Ba4O11Si4 [No. 4]
functional: r²SCAN
density ρ: 4.40 g/cm^3
energy above the lowest-energy combination of other phases: 56 meV/atom
cohesive energy Ec: 6.16 eV/atom

Cr2O10TiV2 [No. 102]
functional: r²SCAN+U
density ρ: 4.62 g/cm^3
energy above the lowest-energy combination of other phases: 59 meV/atom